First-principles data

Formula & Space group & Theory & ε$_∞$ (r2SCAN) \\
\hline
CdRb$_2$O$_2$ & Pbcn & r²SCAN & 3.43 \\
CuAg$_2$AsO$_4$ & P1 & r²SCAN & 5.91 \\